DFT results

[one-shot HSE06 on r2SCAN+rVV10 orbitals and geometries] Pca2_1 ZrO2 (111) slab in vacuum (5 cation layers), polar axis c, with 4 × (O replaced by 2 F) on each face per 46 Å² cell (remark: this method missed its lab check; the k-mesh can miss a band edge): ionisation potential from the bulk valence band maximum at the positively polarised face = 9.28 eV, IE from the bulk valence band edge (P⁻ face) = 9.96 eV
[r2SCAN+rVV10] a free-standing (001) film of 3 cation layers cut from polar orthorhombic (Pca21) HfO2, polar axis c, with 2 H2O taken up on each face and 1 × (H⁺ taken off on the positive face and H⁺ added on the negative face) per 26 Å² cell (remark: not checked against measurements; sensitive to the arrangement of H; the k-mesh can miss a band edge): ionisation energy of the positively polarised face = 6.05 eV, IP on the negative side of the polarization = 5.56 eV, electron affinity (EA) on the face with positive polarisation charge = 1.13 eV, E_vac − E_CBM at the negative polar face = 0.64 eV, computed E_gap (counting any surface states) = 4.92 eV